DFT results

When Al on Hf's site next to a vacancy of O in HfO2 in Pca21 (charge +2, spin 1/2, on the O site with 4 Hf at a mean 2.18 Å, about C1 symmetry, nucleus: O with 3 Hf at 2.05 to 2.25 Å, 2.62 Å from the atom with the most spin) is calculated with DD-PBE0 on HSE06 geometries (remark: the electron may be partly the host's own), the a_iso(¹⁷O) is -14.5 MHz, the ¹⁷O dipolar hyperfine coupling T (A∥ = a_iso + 2T) is -11.1 MHz, the electric quadrupole interaction constant eQV_zz/h of O-17 is 1.76 MHz and the atomic spin population (Voronoi partitioning) is 0.063 electrons.
We ran PBEsol on HSE06 geometries on zirconium-site osmium in monoclinic ZrO2 (charge +3, spin 1/2, about C1 symmetry, nucleus: O with 1 Os at 1.84 Å and 2 Zr at 2.33 to 2.34 Å, 1.84 Å from the atom with the most spin) and found that its a_iso(¹⁷O) is -2.71 MHz, its ¹⁷O dipolar hyperfine coupling T (A∥ = a_iso + 2T) is -15.2 MHz, its electric quadrupole interaction constant eQV_zz/h of O-17 is -5.10 MHz and its atomic spin population (Voronoi partitioning) is 0.092 electrons.
We ran hybrid DFT (HSE06) on aluminum-site lithium in alpha-Al2O3 in R-3c (charge -1, spin 1/2, about C1 symmetry, nucleus: O with 3 Al at 1.79 to 1.90 Å and 1 Li at 1.90 Å, 2.95 Å from the atom with the most spin) and found that its a_iso(¹⁷O) is -2.52 MHz, its ¹⁷O dipolar hyperfine coupling T (A∥ = a_iso + 2T) is -3.67 MHz, its electric quadrupole interaction constant eQV_zz/h of O-17 is 2.88 MHz, its quadrupolar asymmetry parameter ηQ is 0.36, its atomic spin population (Voronoi partitioning) is 0.019 electrons and its s-orbital spin population in the atom's PAW sphere is 0.001 electrons.